DFT results

compound & space group & system & method & remark & average electron effective mass [m_e] \\
\hline
C5H9NO6S & P-1 & +3% uniaxial strain along [001], other dimensions held & rVV10 & doubtful & 4.46 \\